| crystal | symmetry | case | method | remark | result |
|---|---|---|---|---|---|
| zirconium disilicide | Cmcm, orthorhombic | argon at an interstitial site (Ar_i), another low site, Ar takes a site of Si and pushes that atom out, Ar next to 2 Zr and 7 Si, host Si displaced off the lattice sites, 0.66 Å from the nearest ideal Si site | r2SCAN+rVV10 on rescaled r2SCAN geometries | not checked against measurements | energy relative to the most stable r2SCAN site (Ar with 2 Zr and 7 Si neighbors, host Si displaced off the lattice sites) excluding zero-point energy 0.03 eV |
| Mo2C | Pbcn | interstitial O, another low site, O next to 6 Mo and 2 C, 2.04 Å from the nearest ideal Mo site | r2SCAN | not checked against measurements; the lowest interstitial has a host atom off its site, which may take a high barrier to reach | E − E_min, E_min being r2SCAN's most stable O site (4 Mo neighbours, host C off its ideal sites), without zero-point correction 0.13 eV |
| VSi2 | P6222 | interstitial O, another low site, O next to 2 Si and 1 V, 1.39 Å from the nearest ideal Si site | r2SCAN | not checked against measurements | energy above the r2SCAN ground-state configuration (O coordinated by 2 Si and 2 V, ZPE not included) 0.05 eV |
| TiAlN2 | I4_1/amd, tetragonal | helium at an interstitial site (He_i), another low site, He next to 1 Al and 2 N, 0.95 Å from the nearest ideal Al site | r2SCAN+rVV10 on rescaled r2SCAN geometries | not checked against measurements | relative energy above the r2SCAN lowest-energy site, where He has 2 Ti, 4 N and 2 Al nearest neighbors, no ZPE 0.03 eV |
| V2N | P-31m | interstitial O, another low site, O next to 6 V and 1 N, host N displaced off the lattice sites, 1.89 Å from the nearest ideal V site | r2SCAN+rVV10 on rescaled r2SCAN geometries | not checked against measurements | energy above the r2SCAN ground-state configuration (O coordinated by 6 V and 2 N, ZPE not included) 0.07 eV |
| tungsten monocarbide | P-6m2, hexagonal | chlorine at an interstitial site (Cl_i), another low site, Cl takes a site of C and pushes that atom out, Cl next to 6 W and 9 C, host C displaced off the lattice sites, 0.05 Å from the nearest ideal C site | r2SCAN+rVV10 on rescaled r2SCAN geometries | not checked against measurements; the small cell strains the interstitial, raising its energy | energy relative to the most stable r2SCAN site (Cl with 6 W and 9 C neighbors, host C displaced off the lattice sites) excluding zero-point energy 0.13 eV |